Computed values

formula; case; theory; remark; result
ZrSiTe–single-layer BiOBr interface; -; r²SCAN+rVV10; -; "unrelaxed W_sep 0.218 J m-2; equilibrium interlayer distance deq 3.588 Å; WF of the contact 4.905 eV; shift of the vacuum level caused by the 2D overlayer -0.045 eV"
InAs/In0.6875Al0.3125As0.6875Sb0.3125 heterojunction, (001) orientation, at the in-plane lattice constant of GaSb; -; HSE06 with spin–orbit coupling; -; "conduction-band offset (In0.6875Al0.3125As0.6875Sb0.3125 minus InAs) 0.492 eV; valence-band offset (InAs minus In0.6875Al0.3125As0.6875Sb0.3125) -0.139 eV; theoretical bandgap of InAs 0.263 eV; theoretical bandgap of In0.6875Al0.3125As0.6875Sb0.3125 0.616 eV"
Sn_Si at the PtSi(001)/Si(001) interface; 0.84×10¹⁴ cm⁻²; DFT (r2SCAN); "the Fermi level reaches a band edge; an idealized interface; this method failed its lab check"; "n-type SBH 0.74 eV; p-type SBH 0.04 eV"
Ir(001)/orthorhombic perovskite-type CaZrO3(001); -; r²SCAN+rVV10 with HSE06 band edges; -; φBn 2.51 eV
orthorhombic SiSe2(110) covered by hexagonal HfB2(10-11); -; r²SCAN+rVV10 with HSE06 band edges; this method failed a lab check: a barrier's change between two metals on one substrate; "φBn 0.54 eV; φBp 2.12 eV"
MgS0.8125Te0.1875/CdS0.4375Se0.5625 on InP(001); -; HSE06 with spin–orbit coupling; -; "conduction-band offset (CdS0.4375Se0.5625 minus MgS0.8125Te0.1875) -1.457 eV; valence-band offset (MgS0.8125Te0.1875 minus CdS0.4375Se0.5625) -0.219 eV; theoretical bandgap of MgS0.8125Te0.1875 3.276 eV; theoretical bandgap of CdS0.4375Se0.5625 1.601 eV"
Pt(001)/SiO2(100) (rutile type); -; r²SCAN+rVV10; this method failed a lab check: a work of adhesion's change between two substrates; "interfacial work of separation 0.44 J m-2; min(W_sep, 2γ_metal) 0.44 J m-2; Young contact angle θY 146 °"
interstitial Cl at the SiO2/Si0.75Ge0.25(001) interface; 0.83×10¹⁴ cm⁻²; DFT (r2SCAN); "another sort of site lies lower; a nearly equal site gives another shift; includes band bending; an idealized interface; this method failed its lab check"; ΔV_dopant (electron energy, SiO2 − Si0.75Ge0.25) 0.26 eV
Ru3Ti/a-ZrO2 interface; -; r²SCAN with HSE06 band edges; "a learned potential made the glass; doubtful"; φBp 3.632 eV
fcc Co(100) grown on tetragonal MgF2(100); -; r²SCAN+rVV10; this method failed a lab check: work of separation; interfacial work of separation 0.54 J m-2
cubic GaAs(110) grown on tetragonal BaSrTi2O6(100) [perovskite (110)]; -; r²SCAN+rVV10; -; "interfacial work of separation 0.60 J m-2; shortest interfacial contact distance 1.96 Å; interface dipole 1.15 eV"
Hf2Ga on c-BN(001); -; r²SCAN with HSE06 band edges; this method failed its lab check; "φBn 3.00 eV; φBp 2.79 eV"
Pm-3m KHgF3(100) on Pnma ThS2(100); -; r²SCAN+rVV10; -; "interfacial work of separation 2.25 J m-2; shortest interfacial contact distance 2.12 Å; interface dipole -0.95 eV"
orthorhombic SrHfO3(001) grown on fcc Ni(110); -; r²SCAN+rVV10; this method missed its lab check; film ε∞,zz (z along the surface normal) 4.13
P63/mmc GaS(0001) on P-3m1 SrMg2Sb2(0001); -; r²SCAN+rVV10; -; "interfacial work of separation 0.25 J m-2; shortest interfacial contact distance 3.03 Å; interface dipole -0.14 eV"
hexagonal BaAg5(10-10) grown on rhombohedral KLaS2(10-14); -; r²SCAN+rVV10; -; "shortest interfacial contact distance 2.51 Å; interface dipole 1.00 eV"